| crystal | space group | functional | result |
|---|---|---|---|
| Nb₃TiLaBa₄O₁₅ | P3m1, no. 156 | r²SCAN | hole mass (in the ab plane) 3.6 m_e; hole mass (along c) 8.0 m_e |
| Co₂Fr₃F₇ | I4/mmm, no. 139 | r2SCAN+U | hole mass (in the ab plane) 10 m_e |
| RhK₂O₂F | P3̄m1, no. 164 | r²SCAN | hole mass (in the ab plane) 5.1 m_e |
| ZnAg₆F₈ | R3̄, no. 148 | r²SCAN | hole mass (in the ab plane) 11 m_e; hole mass (along c) 11 m_e |
| HfLi₂TeO₆ | R3, no. 146 | r²SCAN | hole mass (in the ab plane) 3.8 m_e; hole mass (along c) 3.0 m_e |
| KCd4AsP2 | R-3m | r2SCAN+rVV10 | hole mass (in the ab plane) 0.35 m_e; hole mass (along c) 1.9 m_e |
| HgCdF6 | R-3 | r²SCAN | hole mass (in the ab plane) 6.8 m_e; hole mass (along c) 4.7 m_e |
| C₁₀H₁₆Cl₄N₆Pd | P1̄, no. 2 | r2SCAN+rVV10 | hole mass (at 21° from [1−10]) 3.1 m_e; hole mass (at 13° from [110]) 4.3 m_e |
| Mn₄CsO₈ | C2/m, no. 12 | r2SCAN+U | hole mass (at 11° from a) 1.8 m_e; hole mass (along b) 1.8 m_e; hole mass (at 11° from the normal to the ab plane) 17 m_e |
| IrGeP | Pmn2₁, no. 31 | r²SCAN | hole mass (along c) 0.13 m_e; hole mass (along a) 0.28 m_e; hole mass (along b) 0.37 m_e |
| Na3HgAs | P21/m | r2SCAN+rVV10 | hole mass (along b) 0.35 m_e; hole mass (at 4° from a) 0.72 m_e; hole mass (at 4° from the normal to the ab plane) 1.6 m_e |
| RbSc3F10 | Pmma | r²SCAN | hole mass (along c) 1.8 m_e; hole mass (along b) 29 m_e |
| MnLiRbSe₂ | I4̄m2, no. 119 | r2SCAN+rVV10 | hole mass (in the ab plane) 1.4 m_e; hole mass (along c) 0.65 m_e |
| TaAm₃O₆ | P2₁/c, no. 14 | r²SCAN | hole mass (at 10° from the normal to the bc plane) 14 m_e; hole mass (along b) 21 m_e; hole mass (at 10° from c) 28 m_e |
| AmLi₆O₆ | R3̄m, no. 166 | r²SCAN | hole mass (in the ab plane) 22 m_e |
| Na3LiHf2Se6 | C2/m | r²SCAN | hole mass (along a) 0.48 m_e; hole mass (along b) 0.50 m_e; hole mass (normal to the ab plane) 4.8 m_e |